DFT results

1. BiMg$_2$I in P4/mmm, No. 123: TM volume 27.9 Å³/atom
2. PbZn4S2Te3 in Cm: DFT-PBEsol volume 26.5 Å³/atom